* (110) NaLi$_{2}$Sb surface (space group No. 225), 12.0 Å thick: r²SCAN+rVV10 conduction band minimum below the vacuum level 2.8 eV
* (100) SrAu$_{2}$SnS$_{4}$ surface (space group No. 23), 12.9 Å thick: DFT-PBEsol conduction band minimum below the vacuum level 4.3 eV
* InTe, neutral $\mathrm{Vac_{Te}}$ center in a sheet, calculated in a cell of 36 atoms: SCAN conduction band minimum below the vacuum level 4.7 eV
* (100) CaO$_{2}$ surface (space group No. 33), 10.5 Å thick: PBEsol+D3(BJ) conduction band minimum below the vacuum level 1.1 eV
* (10-10) ScGaO$_{3}$ surface (space group No. 194), 11.4 Å thick: r²SCAN+rVV10 conduction band minimum below the vacuum level 3.3 eV
* (010) Cd$_{2}$HgS$_{3}$ surface (space group No. 36), 10.8 Å thick: N12-SX conduction band minimum below the vacuum level 4.1 eV
* (100) Cd$_{2}$Hg$_{2}$ZnTe$_{5}$ surface (space group No. 119), 9.1 Å thick: BEEF-vdW conduction band minimum below the vacuum level 4.3 eV
* (100) SrGeOSe$_{2}$ surface (space group No. 19), 4.6 Å thick: DFT-PBEsol conduction band minimum below the vacuum level 3.3 eV